Calculated properties

compound & space group & case & theory & result \\
\hline
CuAu-I ordered In$_{0.5}$Ga$_{0.5}$As & - & tellurium dopant on an arsenic site neighboring a tellurium dopant on an arsenic site (Te$_{\mathrm{As}}$–Te$_{\mathrm{As}}$), ordered alloy & HSE & binding energy (positive if they attract) (Fermi level at the valence band's top) -0.26 eV; binding energy (positive if they attract) (Fermi level at mid-gap) -0.26 eV; binding energy (positive if they attract) (Fermi level at the conduction band's bottom) -0.26 eV; binding energy (positive if they attract) (between neutral defects) -0.26 eV \\
α-Al2O3 & R-3c & Cl on O's site next to interstitial O & HSE & binding energy (positive if they attract) (Fermi level at mid-gap) 0.85 eV; binding energy (positive if they attract) (between neutral defects) 4.29 eV \\